## tetragonal YCrSi in P4/nmm
revTPSS results
remark: not the ground state; doubtful
calculated band gap: 0.00 eV

## rhombohedral LaMnCo<sub>2</sub> in R-3m
PBEsol+DMFT results
calculated band gap: 0.00 eV

## TiNH in F-43m, +1.5% shear strain between [001] and [110]
DFT (r2SCAN) results
calculated band gap: 0.63 eV

## rhombohedral In<sub>4</sub>AlN<sub>5</sub> in R3m
HISS results
calculated band gap: 1.77 eV

## AgAuS in P21/m, -2% biaxial strain in the (100) plane
rVV10 results
calculated band gap: 0.40 eV

## orthorhombic Ir<sub>2</sub>PtNi in Pmmm
DFT (PBEsol) results
calculated band gap: 0.00 eV

## tetragonal Y<sub>3</sub>Au<sub>2</sub>Ga in P4/mmm, +1.5% uniaxial strain along [100], other dimensions held
hybrid DFT (HSE06) results
calculated band gap: 0.00 eV

## Mg5SeTe4 in I-4m2
TASK results
calculated band gap: 4.24 eV